Computed values

| Formula | System | Theory | Remark | Result |
|---|---|---|---|---|
| amorphous InGaZnO4 | In atom (bonded to 6 O; to 5 O without the defect; 2.65 Å from the defect) at interstitial H (charge +1; as a hydroxyl; nearest metals In at 2.6 Å, In at 2.7 Å, Ga at 3.0 Å, Ga at 3.0 Å and Zn at 3.4 Å) | r²SCAN | not checked against measurements; a learned potential made the glass; without the cell's charged background, about 0.2 eV higher per unit of positive charge; with the core hole its sign may differ | In 1s binding energy shift in the initial-state approximation, relative to the In mean in the pristine film 0.26 eV; initial-state indium 1s core-electron binding energy minus that of the same atom without the defect 0.18 eV |
| amorphous indium gallium zinc oxide with an atomic ratio of In:Ga:Zn = 10:1:1 | O atom (bonded to 2 In and 1 Ga; 2.89 Å from the defect) at an O vacancy holding two H (charge +2; as one H on metal and a hydroxyl; the missing O was bonded to 3 In; nearest metals In at 1.8 Å, In at 2.3 Å, In at 2.3 Å, In at 3.2 Å and In at 3.6 Å) | r²SCAN | such values missed their lab check; a learned potential made the glass | oxygen-17 quadrupolar coupling C_Q 4.98 MHz; EFG asymmetry parameter η 0.64 |
| alpha-Al$_{2}$O$_{3}$ | vacancy–nitrogen defect pair (VO–NO), charge +2, spin 1/2, about C1 symmetry, nucleus: N with 4 Al at 1.86 to 2.21 Å, part of the defect and with the most spin | r2SCAN on HSE06 geometries | in a test radical the isotropic part was over 25% off the all-electron value | ¹⁴N isotropic hyperfine coupling constant 46.6 MHz; nitrogen-14 anisotropic hyperfine parameter (A∥ − a)/2 38.5 MHz |
| wurtzite Al$_{0.67}$Sc$_{0.33}$N doped with 16.7% Ga on the cation sites | zero external stress, random alloy modelled by one Al$_{24}$Sc$_{16}$Ga$_{8}$N$_{48}$ SQS | r2SCAN+rVV10 | - | V per cation 23.37 Å^3; lattice constant ratio (c/a) 1.544; average internal cell parameter u, in units of c 0.3924 |